Calculated properties

MnMo5O36Y18 [P-3, No. 147] by r²SCAN+U → theoretical Eg^SOC 1.31 eV
Fe3NiAl4 [P4/mmm], (104) surface by r2SCAN → surface energy σ 1.61 J m⁻²